optB88-vdW//rev-vdW-DF2 gives the reaction AlH2(MeCp)* → AlH(MeCp)* + H* on Al-terminated D023-ZrAl3(110) (remark: this method puts whole depositions too far uphill) a reaction energy with each species adsorbed separately of 0.25 eV.
rev-vdW-DF2 gives the transformation of surface-bound Hf(NH$_2$)F$_2$ into surface-bound Hf(HF)(NH)F on the hafnium/nitrogen-terminated (100) face of HfN (remark: this method puts whole depositions too far uphill) a reaction energy with each species adsorbed separately of 2.04 eV.
HSE06-D3(BJ)//r2SCAN+rVV10 predicts that the reaction CCTBA → CO* + C11H10Co2O5* (dissociative adsorption) on bare monoclinic HfO2(-111) (1.31 nm² cell) (remark: not checked against measurements) has a reaction energy for the lowest-energy site found, from separated reactants to product of -1.29 eV.
r2SCAN+rVV10//rev-vdW-DF2 predicts that the reaction Rh(acac)* → Rh* + acac* on Rh(100) (acac: acetylacetonate) (remark: this method puts whole depositions too far uphill) has a reaction energy with each species adsorbed separately of 0.14 eV.
optB88-vdW//rev-vdW-DF2 gives the reaction SiI3OC(CH3)(CHC(CH3)(O))* → acac* + SiI3* on Co/Si-terminated CoSi2(110) (acac: acetylacetonate) (remark: not checked against measurements; a lower, chelated state may have been missed) a reaction energy with each species adsorbed separately of -1.07 eV.
rev-vdW-DF2 predicts that the reaction cyclo[C(CH$_3$)CH$_2$CH$_2$CH$_2$CH]* → cyclo[C(CH$_3$)CH$_2$CH$_2$CHCH]* + H* on Si-terminated ZrSi$_2$(021) (axes c < a < b) (remark: not checked against measurements) has a reaction energy with each species adsorbed separately of -0.18 eV.
ωB97M-V//r2SCAN+rVV10 predicts that the ligand transfer Cl* + Hacnac → acnac* + HCl (acnac = 4-iminopent-2-en-2-olate), which hands acnac to a top Cu atom (originally bonded to 3 Cl) on (110) CuCl (surface unit cell of 1.60 nm²) (remark: not checked against measurements; the whole slab distorted, so it may not be the real surface) has a ΔE (separated reactants → separated products, most stable surface structure found) of 0.61 eV.
RPBE//rev-vdW-DF2 gives the elementary step RhCl(CO)(ads) → RhCl(ads) + CO(ads) on MnP-structured RhSi(011) (cell axes b < a < c) terminated by Si, at Si precoverage of 15.2 nm⁻² (1.58 nm² surface supercell) (remark: this method puts whole depositions too far uphill; an adsorbed state may be short-lived; the surface itself rearranges) a reaction energy with each species adsorbed separately of 0.85 eV.
rev-vdW-DF2 predicts that HCl dissociation (HCl* → Cl* + H*) on NbSi$_2$(10$\bar{1}$2), Si terminated, at a Cl precoverage of 5.2 per nm² (1.53 nm² surface supercell) (remark: not checked against measurements) has a reaction energy with each species adsorbed separately of -1.02 eV.
r2SCAN+rVV10 predicts that the reaction Ge-S + HCl → Ge-Cl + H-S of one molecule with one Ge-S bond in GeS$_2$ glass (single reaction site picked for a low TS: breaking bond 2.34 Å, first shell of attacked Ge 2 S, first shell of leaving S 2 Ge, angle at leaving atom 83°) (remark: this method missed its lab check on reaction energies; a learned potential made the glass) has a ΔE$_r$ with respect to the isolated gas molecule and the empty glass host (exothermic if < 0) of -0.69 eV.
r2SCAN on r2SCAN+rVV10 geometries gives the reaction Ga-O + HF → Ga-F + H-O of one molecule with one Ga-O bond in Ga$_2$O$_3$ glass (averaged over 3 representative bonds) (remark: the same calculation in r2SCAN+rVV10 missed its lab check on reaction energies; a learned potential made the glass; the search is unsure in glasses with a metal; many such bonds gave no path; at some sites the attacked bond doesn't fully break; at some sites it includes a lasting rearrangement of the glass) a ΔE$_r$ with respect to the isolated gas molecule and the empty glass host (exothermic if < 0) of -0.25 eV.
r2SCAN+rVV10//rev-vdW-DF2 gives the reaction NH* + O* → OH* + N* on Al/Cu-terminated η2-CuAl(001) (axes b < c < a) (remark: not checked against measurements) a reaction energy with each species adsorbed separately of 0.33 eV.
r2SCAN+rVV10//rev-vdW-DF2 gives the surface reaction SiF$_3$_ads → SiF$_2$_ads + F_ads on single-crystal Ir(100) (remark: not checked against measurements) a reaction energy with each species adsorbed separately of 0.69 eV.
r2SCAN+rVV10//rev-vdW-DF2 predicts that the dissociation of adsorbed BH$_3$ into adsorbed BH$_2$ and H on F-precovered Ru(0001) (11.8 F atoms per nm²) (1.02 nm² surface supercell) (remark: not checked against measurements) has a reaction energy with each species adsorbed separately of 0.49 eV.
r2SCAN+rVV10 gives the reaction O-H* + Zr(NMe2)4 → O-Zr(NMe2)3* + HNMe2 (first ligand exchange) on hydroxylated w-ZnO(10$\bar{1}$0) (3.0 terminal OH, 3.0 bridging OH and 3.0 H$_2$O per nm²) (surface cell area 1.34 nm²) (remark: not checked against measurements) a reaction energy ΔE, separated reactants → separated products of -1.56 eV, a reaction energy at the most stable site found, from separated reactants to separated products of -1.75 eV, a reaction energy from separated reactants to adsorbed products, before desorption of -1.80 eV and a product desorption energy of 0.24 eV.
rev-vdW-DF2 predicts that the surface reaction NHN_ads → N$_2$_ads + H_ads on single-crystal Pt(111) (remark: not checked against measurements) has a reaction energy with each species adsorbed separately of -0.96 eV.
RPBE//r2SCAN+rVV10 predicts that the reaction O-H* + O-P(NMe2)2* → (O)2P(NMe2)* + HNMe2 (later ligand exchange; following O-H* + P(NMe2)3 → O-P(NMe2)2* + HNMe2; the grafted P is bonded to one O of the surface) on amorphous SiO$_2$ with a surface OH density of 4.1 nm⁻² (1.45 nm² surface cell) (remark: not checked against measurements; one patch of a glass that a learned potential made) has a reaction energy to the separated products of -0.13 eV, a reaction energy excluding product desorption of -0.34 eV and a gaseous product desorption energy of 0.21 eV.
rev-vdW-DF2//r2SCAN+rVV10 predicts that the etch step (*Si)2(*SiCl)SiCl + FNO(g) → (*Si)(*SiCl)SiClF + *Si(NO) (FNO breaking the Si-Si back bond) on Cl-Si(100) surface (2×1, 1 Cl on each dimer atom) (1.18 nm² supercell) (remark: not checked against measurements; other bonds change too) has an E$_{rxn}$ (product minus isolated reactants) of -5.10 eV.
r2SCAN+rVV10//rev-vdW-DF2 gives the reaction CH2NH2* → CHNH2* + H* on Al-terminated Ni2Al3(10-11) (remark: not checked against measurements) a reaction energy with each species adsorbed separately of 0.47 eV.
rev-vdW-DF2 gives the reaction of adsorbed NH$_3$ with adsorbed O to form adsorbed NH$_2$ and adsorbed OH on the Si-terminated (110) facet of Mo$_5$Si$_3$ (remark: not checked against measurements) a reaction energy with each species adsorbed separately of -0.14 eV.
optB88-vdW//rev-vdW-DF2 gives the reaction Al(N(CH3)2)(Me-amd)* → Al(Me-amd)* + N(CH3)2* on Al-terminated NiAl(100) (Me-amd: N,N'-dimethylacetamidinate) (remark: this method puts whole depositions too far uphill) a reaction energy with each species adsorbed separately of -0.26 eV.
r2SCAN+rVV10 predicts that the ligand transfer O* + NbF5 → O-NbF4* + F*, which hands F to a top Al atom (originally bonded to 3 O) on bare a-Al$_2$O$_3$ (surface unit cell of 1.11 nm²) (remark: not checked against measurements; one patch of a glass that a learned potential made; the ligand ends on another atom) has an energy of reaction at the most stable site found, referenced to the separated reactants of -3.70 eV.
optB88-vdW//rev-vdW-DF2 predicts that the reaction Al(N(CH3)2)I* → Al(N(CH3)2)* + I* on Al/Cu-terminated θ-CuAl2(101) (remark: this method puts whole depositions too far uphill) has a reaction energy with each species adsorbed separately of 0.09 eV.
optB88-vdW//rev-vdW-DF2 predicts that the bond scission H$_2$O(a) → OH(a) + H(a) on Mo(321) with an ethylbenzene adlayer of 1.2 molecules/nm² (1.67 nm² cell, PhEt: ethylbenzene) (remark: not checked against measurements) has a reaction energy with each species adsorbed separately of -1.77 eV.
rev-vdW-DF2 gives oxygen loss from adsorbed MoOBr$_2$ (MoOBr$_2$* → MoBr$_2$* + O*) on the Mo/Si-terminated (110) slab of tetragonal MoSi$_2$ (remark: this method puts whole depositions too far uphill) a reaction energy with each species adsorbed separately of 0.35 eV.
rev-vdW-DF2 gives cleavage of SiH$_3$Cl* into SiH$_3$* and Cl* on CoSi(100) with Co/Si termination and 1.9 preadsorbed EtCp per nm² (1.56 nm² surface supercell) (remark: not checked against measurements; it may split as it lands) a reaction energy with each species adsorbed separately of -0.21 eV.
rev-vdW-DF2 predicts that the reaction Ir(C2H4)2(Cp)* → Ir(C2H4)2* + (Cp)* on Si-terminated IrSi(011) (axes b < a < c) (remark: this method puts whole depositions too far uphill) has a reaction energy with each species adsorbed separately of -1.25 eV.
r2SCAN+rVV10//rev-vdW-DF2 predicts that the H$_2$* + I* → HI* + H* step on the Si/Ti-terminated (0001) facet of Ti$_5$Si$_3$ (remark: not checked against measurements; run without spin, with rev-vdW-DF2's change with spin added; the program warned about an electronic state) has a reaction energy with each species adsorbed separately of 1.20 eV.
r2SCAN+rVV10 gives the etch step (*Ge)(*GeF)(*Si)SiF + H(g) → (*Ge)(*GeF)SiHF + *Si• (H• breaking the Si-Si back bond) on Si0.5Ge0.5(100)-(2×1), with one F on each dimer atom (at a site with one Si that starts bonded to F at 1.59, Si at 2.35, Ge at 2.39 and Ge at 2.47 Å, whose 2.35 Å bond breaks, 1.22 nm² cell) (remark: not checked against measurements; one random arrangement of the alloy) an E$_{rxn}$ (product minus isolated reactants) of -1.16 eV and an energy of reaction from isolated reactants to product at the most favorable site sampled of -1.22 eV.
r2SCAN+rVV10//rev-vdW-DF2 gives the reaction CCHCHCC* → CCHCHC* + C* on Al/Ru-terminated RuAl(110) (remark: not checked against measurements; the slab's lower magnetic state isn't used) a reaction energy with each species adsorbed separately of -0.25 eV.
rev-vdW-DF2 gives the reaction (Cp)* → cyclo[CCHCHCHCH]* + H* on Si/Ti-terminated C54-TiSi2(131) (axes a < b < c) (remark: not checked against measurements) a reaction energy with each species adsorbed separately of 0.13 eV.
rev-vdW-DF2 gives the reaction SiH3CH3* → SiH2CH3* + H* on Ru/Si-terminated CsCl-type RuSi(110) precovered with 8.2 CH3 per nm² (0.97 nm² cell) (remark: not checked against measurements; the surface itself rearranges; the layer rearranges into a higher form than its reference, and a lower one may exist) a reaction energy with each species adsorbed separately of -0.26 eV.